## HfNbCAs (space group P63mc)
r²SCAN results
Fermi-level density of states g(E$_{F}$) in the presence of SOC: 0.15 per eV per atom

## Ca2Cu3Zn4 (space group Fmmm)
r²SCAN results
spectral width of the indefinite-permittivity range: 0.00 eV
mean imaginary part of the interband dielectric function from 800 to 2500 nm: 48

## Bi$_{2}$Sn$_{2}$Se$_{5}$ (space group P$\bar{3}$m1), 119Sn Mössbauer resonance
r²SCAN+rVV10 results
isomer shift at Sn nuclei (CaSnO$_{3}$ or SnO$_{2}$ standard): 3.72 mm/s
nuclear quadrupole splitting of Sn: 0.01 mm/s
tin electric field gradient (V$_{zz}$): -0.141 ×10²¹ V/m²
EFG asymmetry parameter η at the Sn site: 0.00

## BaCdPF (space group P4/nmm)
r²SCAN results
energy separation ΔE to the next valence band: 0.00 eV

## CuSn2 (space group I4/mcm)
r²SCAN results
mean Cu Bader volume: 14.7 Å3
mean Sn Bader volume: 23.8 Å3

## La$_{7}$Ge$_{3}$ (space group P6$_{3}$mc)
r²SCAN results
C11: 82.2 GPa
C12: 32.8 GPa
C13: 27.8 GPa
C33: 52.3 GPa
C44: 25.0 GPa

## Ag$_{2}$As$_{2}$Se$_{5}$ (space group C2/m)
r²SCAN+rVV10 results
silver electric field gradient (V$_{zz}$): 3.31 ×10²¹ V/m²
EFG asymmetry parameter η at the Ag site: 0.00
arsenic electric field gradient (V$_{zz}$): -14.3 ×10²¹ V/m²
EFG asymmetry parameter η at the As site: 0.16
magnitude of the As quadrupole coupling constant: 107 MHz
highest As NQR frequency: 53.8 MHz

## Zr$_{3}$TiSb$_{2}$P$_{2}$ (space group P3m1)
r²SCAN results
titanium electric field gradient (V$_{zz}$): -1.31 ×10²¹ V/m²
EFG asymmetry parameter η at the Ti site: 0.00
magnitude of the Ti quadrupole coupling constant: 7.80 MHz
highest Ti NQR frequency: 1.67 MHz